alpha-aluminium oxide, Bi substitutional on Al, charge -2, atom: O with 3 Al at 1.81 to 1.91 Å, 1 Bi at 2.15 Å and 1 O at 2.28 Å, 2.2 Å from the defect
functional: HSE06 ΔSCF on r2SCAN geometries
remark: such values missed their lab check
O 1s core-level shift relative to the perfect crystal: -1.48 eV

wurtzite AlN co-doped with Li (4.17% of cation sites) and Si (8.33% of cation sites), σ = 0, single SQS configuration, Al42Si4Li2N48
functional: HSE
remark: this method missed its lab check
calculated bandgap (counting any defect levels): 4.68 eV

wurtzite BeO in P63mc, hexagonal, V_O-F_O pair, charge +1, atom: Be with 2 O at 1.60 Å and 1 F at 2.09 Å, 1.4 Å from the defect
functional: PBEsol ΔSCF on r2SCAN geometries
remark: such values missed their lab check, which had only other elements
Be 1s core-level shift relative to the perfect crystal: 0.71 eV

oxygen-vacancy–hydrogen complex near the interface of an amorphous HfO2 film on amorphous SiO2, within non-crystalline HfO2, 0.3 Å from interface no. 1
functional: HISS
remark: one site in one model; a lower structure may be missing; not checked against measurements
dissociation energy for release of a free H atom, E_F at midgap of a-HfO2: 2.78 eV

c-In2O3, F_i-F_O pair, lowest-energy configuration for each charge state
functional: HSE
remark: the supercell may bias an open shell's anisotropy; not checked against measurements
Fermi level above E_V at which the stable charge state changes between +1 and 0, for a hydrostatic volume change of -1.5%: 0.331 eV
Fermi level above E_V at which the stable charge state changes between +1 and 0, for a hydrostatic volume change of +1.5%: 0.388 eV
E_v-referenced +1/0 charge-state transition energy at +2% biaxial strain in the (001) plane, most favourable orientation: 0.383 eV
Fermi level above E_V at which the stable charge state changes between +1 and 0, for the lowest-energy defect orientation at -1% strain under uniaxial stress along [110]: 0.350 eV
Fermi level above E_V at which the stable charge state changes between +1 and 0, for the lowest-energy defect orientation at +1% strain under uniaxial stress along [110]: 0.381 eV

surface reaction CH3NC* → CH2NC* + H* on the Ni-terminated δ-Ni2Si(100) surface (axes b < a < c)
functional: RPBE//rev-vdW-DF2
forward activation barrier from the adsorbed reactant: 1.10 eV

gas-phase reaction Ru(cod)(CO)3 → Ru(CO)3 + cod, cod: 1,5-cyclooctadiene
functional: CCSD(T)//PBE0-D3(BJ)
remark: not checked against measurements
ΔH_rxn at 298 K: 256.5 kJ mol⁻¹

gaseous NbF2Cl3, name: trichlorodifluoroniobium
functional: r2SCAN-D4//ωB97X-D3(BJ)
remark: not checked against measurements
vertical ionisation energy (VIE): 11.60 eV
adiabatic IP: 10.49 eV
vertical electron affinity (VEA): 1.65 eV
EA_ad: 2.77 eV
E(neutral) − E(anion) at the anion's equilibrium geometry: 3.07 eV

amorphous InGaZnO4, O atom (bonded to 1 Ga and 2 Zn; to 1 In, 1 Ga and 2 Zn without the defect; 3.34 Å from the defect) at an O vacancy holding one H (charge +1; as H on metal; the missing O was bonded to 2 Ga and 1 Zn; nearest metals Zn at 2.2 Å, Ga at 2.2 Å, Ga at 2.4 Å, Zn at 2.8 Å and Ga at 3.2 Å)
functional: LAK on r2SCAN geometries
remark: such values missed their lab check; a learned potential made the glass
oxygen-17 quadrupolar coupling C_Q: 5.01 MHz

diamond (C), Ti_C center, charge -1, spin 1/2, about D2d symmetry, nucleus: C with 3 C at 1.49 Å and 1 Ti at 1.85 Å, 1.85 Å from the atom with the most spin, mean of 4 alike
functional: DD-PBE0 on HSE06 geometries
isotropic HFCC for ¹³C: -11.3 MHz
axial component b of the carbon-13 hyperfine tensor (A∥ = a + 2b): 0.79 MHz
site spin magnetisation (Voronoi-cell integration): 0.015 electrons

F-terminated Si(100)-(2×1), one F per dimer atom, etch step (*Si)2(*SiF)Si• + F2(g) → (*Si)2(*SiF)SiF + F(g) (the dangling bond taking F from F2), 1.18 nm² surface cell
functional: RPBE//r2SCAN+rVV10
remark: not checked against measurements; other bonds change too; the path was followed in a higher electronic state
energy of the adsorbed product state with respect to the separated reactants: -6.85 eV
desorption energy of the gaseous reaction product: 3.32 eV

non-crystalline SiO2 of normal mass density from a bond-switching simulation, reaction Si-O + HF → Si-F + H-O of one molecule with one Si-O bond, product structure from scission of a representative 1.62 Å bond in a 157° Si–O–Si bridge, target Si originally bound to 4 O, departing O to 2 Si
functional: r2SCAN+rVV10
remark: the glass is a bond-switching model
Bader effective charge of the Si being attacked: 3.29 e
net atomic charge of the leaving O from Bader analysis: -1.46 e
Bader charge of the fluorine from the molecule: -0.86 e
q_Bader(transferred H): 0.65 e

the gas-phase oxidative addition Pt(CH3)2(CO)2 + H2 → PtH2(CH3)2(CO)2
functional: ωB97X-D3(BJ)
Δ‡S at 298 K and 1 bar (singlet PES, referenced to separated reactants): -125.0 J/(mol K)
ΔE_ZPE (singlet TS minus separated reactants): 9.7 kJ mol⁻¹

gaseous SnCl3(OEt)⁻, doublet, anion of: trichloro(ethoxo)tin
functional: ωB97X-D3(BJ)
highest Hirshfeld atomic spin density on any Cl atom: 0.21
Hirshfeld spin population on the ethoxy ligand: 0.04

CoCp2 adsorbed on bare RuAl(110), coverage 1.00 per nm², intact
functional: rev-vdW-DF2
remark: the same calculation in r2SCAN+rVV10 missed its lab check; partly dissociated, with a bond stretched by over 18%; at best metastable, as a reacted form is lower in r2SCAN+rVV10
E_ad (negative values indicate attraction to the surface): -2.21 eV

the gas-phase dissociative ionization e⁻ + COBr → CO + Br⁺ + 2 e⁻
functional: B2GP-PLYP-D3(BJ)//ωB97X-D3(BJ)
remark: not checked against measurements
thermochemical threshold at 0 K: 11.59 eV